First-principles data

Within HSE06, H interstitial in a TiN(001)/monoclinic HfO2(010)/TiN(001) stack (in the electrode, 3.1 Å from interface 1, 9.4×10¹³ cm⁻²) (remark: one site in one model; not checked against measurements) is found to have a formation energy with EF at the electrode Fermi level, relative to H2 molecules of 2.38 eV.